Task: estimate the r2SCAN+U result for Sr3CaNi2W2O12 (P1).
Answer: electron band mass 4.40 m_e

Q: What does r²SCAN give for NaBiSiS4 (P21/c)?
A: The V/N is 24.4 Å³/atom.

Q: What does r²SCAN give for Sr2Pb2GdCu3O8 (P4/mmm)?
A: The electron band mass is 0.93 m_e.

Task: estimate the r²SCAN result for Fe3PdP4 (Pm).
Answer: NN Fe–P separation 2.14 Å and NN Pd–P separation 2.31 Å